DFT results

* silicon carbide (P6_3mc), substitutional Mg on the Si site at the C core of the basal 90° Shockley partial dislocation, 4H polytype, Burgers vector 1/3⟨1-100⟩, line along ⟨11-20⟩, glide plane (0001), core structure: glide set, with the double-period reconstruction, one defect per 12.3 Å of line: HSE06 on r2SCAN geometries (remark: not checked against measurements) bulk defect level (-1/-2) above E_v 1.15 eV
* c-silicon, Ni–Sn complex (Ni_i–Sn_Si), charge +1, spin 1/2, about Cs symmetry, nucleus: Si with 4 Si at 2.34 to 2.36 Å, 4.57 Å from the atom with the most spin, mean of 2 alike: HSE06 hybrid DFT (remark: sensitive to the k-mesh; the isotropic part lacks core polarization) A_iso(²⁹Si) -7.60 MHz, anisotropic part b of the silicon-29 hyperfine interaction (where A∥ = a + 2b) -3.00 MHz
* rhombohedral lanthanum aluminum oxide (R-3c), H–Ca complex (H_i–Ca_La), energetically preferred configuration in each charge state: r2SCAN meta-GGA (remark: rough, as the host's stress is far from linear; not checked against measurements) relaxation volume of the defect with charge 0 0.9 Å^3, dE_f/dε for biaxial strain in the (001) plane, tension positive, q = 0 -36 meV/%, strain sensitivity of the defect formation energy under [100] uniaxial tensile stress, signed minimum over orientations (q = 0) -17 meV/%, rate of change of the formation energy with uniaxial-stress tensile strain along [100], q = 0, highest value over orientations -2 meV/%
* (2×1)-reconstructed Ge(100) surface with each dimer atom capped by a single Br, etch step (*Ge)2(*GeBr)GeBr + NH3(g) → (*Ge)2(*GeBr)Ge(NH2) + HBr(g) (NH3 replacing Br), simulation cell of 1.28 nm²: HSE06-D3(BJ)//r2SCAN+rVV10 with a ωB97M-V cluster correction (remark: not checked against measurements) E_ads of the reactant (negative if bound) -0.19 eV, reaction energy from separated reactants to separated products 0.81 eV, E(adsorbed products) − E(separated reactants) 0.57 eV, E_des of the gaseous product 0.24 eV
* polar o-Hf0.25Zr0.75O2 with 3.12% of the cations replaced by Ba and 1.56% of the O sites left vacant as compensation, stress-free boundary conditions, one quasirandom Zr24Hf7BaO63 simulation cell, whole-cell polarization switching that swaps polar and spacer layers: DFT-LDA (remark: not checked against measurements) polarization reversal barrier 56.1 meV per formula unit, ΔE(reversed − initial), same dopant site occupancy 28.9 meV per formula unit, switched charge density along c divided by two (P_s) 51.4 μC/cm²
* Al on Zr's site near the interface of amorphous ZrO2 on amorphous Al2O3, 0.7 Å into the amorphous ZrO2 from interface 1, at a site bonded to 7 O: r2SCAN meta-GGA (remark: one site in one model; includes a wider rearrangement of the stack; involves a charge at which the stack's own anions bond to each other; the same calculation in HSE06 missed its lab check) +1/-1 trap level above the valence band edge of amorphous ZrO2 0.49 eV
* zinc-blende gallium(III) arsenide, Pt at the Ga position, charge +1, spin 1, about Cs symmetry, nucleus: As with 4 Ga at 2.45 to 2.46 Å, 6.2 Å from the atom with the most spin, mean of 2 alike, the lower in isotropic coupling's size of 2 such: HSE06 hybrid DFT (remark: the ground state is unsure; sensitive to the k-mesh; the isotropic part lacks core polarization; in a test radical the isotropic part was over 25% off the all-electron value) ⁷⁵As isotropic hyperfine coupling constant a_iso 11.9 MHz, ⁷⁵As anisotropic HFCC (A∥ − A_iso)/2 7.39 MHz
* amorphous gallium-zinc oxide (1:1 Ga:Zn), Ga atom (bonded to 4 O at 1.84 to 1.90 Å), quenched structure 6, no defects: r2SCAN with semicore states (remark: such values missed their lab check; a learned potential made the glass) C_Q(⁷¹Ga) -16.2 MHz
* GaF3 (01-12) with one GaF3 unit added, reaction Ga* + 3 F* + HCOOH(g) → GaF2(HCOO)(g) + HF(g) at the added Ga atom (originally bonded to 6 F), surface area of 2.01 nm² per cell: ωB97M-V//r2SCAN+rVV10 (remark: r2SCAN+rVV10 missed its lab check on which materials etch) overall reaction energy per removed atom 2.36 eV
* Sn_Ga defect near the interface between amorphous HfO2 and the amorphous InGaZnO4 beneath it, 2.9 Å deep in the a-InGaZnO4 layer measured from interface 1, bonded to 4 O: TASK (remark: one site in one model; shallow levels aren't counted) stable defect charge from VBM to CBM of amorphous InGaZnO4 1 e
* α-aluminium oxide, Zr–Zn complex (Zr_Al–Zn_Al), charge -1, spin 1/2, about C1 symmetry, nucleus: Zr with 6 O at 1.96 to 2.23 Å, part of the defect and with the most spin: DD-PBE0 on HSE06 geometries (remark: hardly checked against measurements for such a metal; the orbital term is left out, and may be large; the isotropic part lacks core polarization) ⁹¹Zr anisotropic hyperfine coupling constant b (A∥ = a + 2b) 26.8 MHz
* hafnium orthosilicate (I4_1/amd), Zn at the Hf position, total magnetic moment 2 μB for q = +2 and 1 μB for q = +1: HISS (remark: the same atoms are lower as another defect; this method missed its lab check) E(+/2+) - E_VBM 0.62 eV, E_CBM - E(+/2+) 7.59 eV
* amorphous In-Zn oxide (In:Zn = 5:1), In atom (bonded to 6 O; 3.89 Å from the defect) at interstitial H (charge -1; as H on metal; nearest metals In at 1.9 Å, In at 2.0 Å, Zn at 2.7 Å, In at 3.2 Å and In at 3.4 Å): r2SCAN meta-GGA (remark: such values missed their lab check, which had only other elements; a learned potential made the glass; usually not the lowest form at this charge) nuclear quadrupole interaction constant C_Q(¹¹⁵In) 201 MHz, electric field gradient asymmetry parameter 0.36
* surface step Al(CH3)3Cl* + RuCl3* → Al(CH3)2Cl* + Ru(CH3)Cl3* on the Al/Ru-terminated (110) face of RuAl: optB88-vdW//rev-vdW-DF2 (remark: this method puts whole depositions too far uphill) surface reaction energy ΔE, each adsorbate in its own cell -1.54 eV
* amorphous In-Ga-Zn oxide (In:Ga:Zn = 3:2:1), In atom (bonded to 5 O; to 6 O without the defect; 2.30 Å from the defect) at an O vacancy (charge 0; the missing O was bonded to 3 In; nearest metals In at 1.7 Å, In at 2.0 Å, In at 2.3 Å, Ga at 3.0 Å and Ga at 3.5 Å): r2SCAN meta-GGA (remark: not checked against measurements; a learned potential made the glass; with the core hole its sign may differ) In 1s XPS binding energy shift (initial-state approximation) referenced to the mean of all In sites in the defect-free film 0.24 eV, In 1s binding energy shift without final-state effects, relative to the same atom in the absence of the defect 0.49 eV
* a single Sn adatom at an A step (with a square microfacet) of Ru(0001): transition-state theory on r2SCAN+rVV10 with PBEsol's prefactor (remark: this method missed its lab check on barriers; the slab's magnetism may be an artefact) per-path rate constant for adatom hopping on the terrace at 25 °C 5.9e+09 s⁻¹, per-path rate constant for adatom hopping on the terrace at 100 °C 1.8e+10 s⁻¹, per-path rate constant for adatom hopping on the terrace at 250 °C 6.3e+10 s⁻¹
* CH3CH2I* dissociation to C2H5* + I* at the (111) surface of copper: harmonic transition-state theory on rev-vdW-DF2 (remark: this method missed its lab check on barriers; a structure isn't fully relaxed) log10 k_f(200 °C) in s⁻¹ 10.0, log10 k_f(300 °C) in s⁻¹ 10.6, log10 k_f(400 °C) in s⁻¹ 11.1, log10 of the backward rate constant in site⁻¹ s⁻¹ at 300 °C and unit coverages 4.4, log10 of the reactive sticking probability at 300 °C -0.2
* bixbyite indium sesquioxide, Sn–Mg complex (Sn_In–Mg_In), q = 0, sites: In (6 O at 2.13–2.23 Å) and In (6 O at 2.18 Å): r2SCAN meta-GGA (remark: such values missed their lab check, which had only other elements) initial-state In 3d core-level shift (CLS) in binding energy vs. pristine bulk, mean over 2 atoms 2.9 Å from the defect centre 0.01 eV, In 3d XPS binding energy shift from the pristine host (initial-state approximation, one atom 3.9 Å away from the defect center) -0.13 eV, In 3d XPS binding energy shift from the pristine host (initial-state approximation, one atom 4.5 Å away from the defect center) -0.16 eV
* a shorted capacitor of polar (Pca21) ZrO2 (001) between W(110) electrodes, 8 cation planes thick, bcc W strained to fit the film, abrupt single-domain model, polarization counted from cubic fluorite, with 1/2 O removed for each outermost cation at its top interface, polarized toward the top interface: LDA on r2SCAN+rVV10 geometries (remark: not checked against measurements; includes any change in the interface's reconstruction) energy of the oxygen-poor interface relative to the stoichiometric one (uncorrected, chemical potential set by O2 at 0 K) 4.89 eV per O removed
* an adatom of N on free-standing monolayer GaSe: HSE06 hybrid DFT (remark: the same atoms are lower as another defect; a charge is only barely stable; such values missed their lab check) E(0/+) - E_VBM 0.08 eV, E_CBM - E(0/+) 2.77 eV, (+1/0) transition level referenced to vacuum -6.23 eV
* Ti2AlC (P6_3/mmc), Y at the Ti position: r2SCAN meta-GGA (remark: not checked against measurements) solution energy of Y relative to bulk Y and bulk Ti 1.84 eV
* β-Si3N4(10-10) after N → 3 Br substitution at 3.0 sites/nm² on the clean surface, surface area of 1.32 nm² per cell: r2SCAN+rVV10 (remark: a rebuilt layer, which a real surface needn't reach; this coverage is unstable against its neighbours, or a lower structure was missed) change in vacuum level on surface modification, aligned to the potential in the slab interior -0.22 eV
* amorphous indium-gallium oxide (1:5 In:Ga), O atom (bonded to 4 Ga at 1.95 to 2.11 Å), quenched structure 5, no defects: r2SCAN with semicore states (remark: such values missed their lab check; a learned potential made the glass) C_Q(¹⁷O) 2.89 MHz
* oxygen vacancy (V_O) in amorphous indium zinc oxide with In:Zn = 1:1, per-site values, averaged: HISS + transition-state theory with r2SCAN prefactors (remark: a learned potential made the glass; not checked against measurements; leaves out hops that are too fast for the theory, which lowers the mean) base-10 logarithm of the transition-state-theory rate (per second) for the lowest-barrier vacancy hop, q = +2, 100 °C 3.8